Calculated properties

formula & space group & functional & computed band gap [eV] \\
\hline
monoclinic Hg2Cd3Se3TeS & Cm & r2SCAN & 0.21 \\